First-principles data

When randomly distributed substitutional Zn on Al sites in CuAl2 (I4/mcm, tetragonal) (6.2 per 100 lattice sites, or 9% of the Al sites) is calculated with r2SCAN on PBEsol geometries, the rough share of the projected density of states at the Fermi level (on Cu) is 53 %, the rough share of the projected density of states at the Fermi level (on Al) is 40 % and the rough share of the projected density of states at the Fermi level (on Zn) is 7 %. We ran GGA-PBEsol on antisite disorder in ScAl (Pm-3m) (long-range order parameter 0.00, where 1 is ordered and 0 random, begun with parallel moments) (remark: the lattice partly rebuilt itself on relaxing; a cell changed shape, which a film might not allow; relaxed without spin) and found that its rough share of the projected density of states at the Fermi level (on Sc) is 94 % and its rough share of the projected density of states at the Fermi level (on Al) is 6 %. When randomly distributed substitutional In on Rh sites in Rh (Fm-3m, cubic) (12.0 per 100 lattice sites) is calculated with r2SCAN on PBEsol geometries, the rough share of the projected density of states at the Fermi level (on Rh) is 98 % and the rough share of the projected density of states at the Fermi level (on In) is 2 %. We ran GGA-PBEsol on amorphous Ni60Al15N25 (melt-quenched, begun with parallel moments) (remark: some light atoms bonded to each other; a learned potential made the glass) and found that its rough share of the projected density of states at the Fermi level (on Ni) is 89 %, its rough share of the projected density of states at the Fermi level (on Al) is 1 % and its rough share of the projected density of states at the Fermi level (on N) is 10 %. We ran r2SCAN on PBEsol geometries on randomly distributed substitutional Nb on W sites in W (Im-3m, cubic) (25.0 per 100 lattice sites) and found that its rough share of the projected density of states at the Fermi level (on W) is 73 % and its rough share of the projected density of states at the Fermi level (on Nb) is 27 %. When randomly placed Nb atoms on Ti sites in TiSi2 (Fddd) (11.9 per 100 lattice sites, or 36% of the Ti sites) is calculated with r2SCAN on PBEsol geometries, the rough share of the projected density of states at the Fermi level (on Ti) is 55 %, the rough share of the projected density of states at the Fermi level (on Si) is 18 % and the rough share of the projected density of states at the Fermi level (on Nb) is 27 %. When randomly distributed substitutional Pd on Al sites in Al (Fm-3m, cubic) (2.9 per 100 lattice sites) is calculated with r2SCAN on PBEsol geometries, the rough share of the projected density of states at the Fermi level (on Al) is 88 % and the rough share of the projected density of states at the Fermi level (on Pd) is 12 %. We ran r2SCAN on PBEsol geometries on randomly distributed substitutional V on Ir sites in Ir (Fm-3m, cubic) (12.0 per 100 lattice sites) and found that its rough share of the projected density of states at the Fermi level (on Ir) is 86 % and its rough share of the projected density of states at the Fermi level (on V) is 14 %.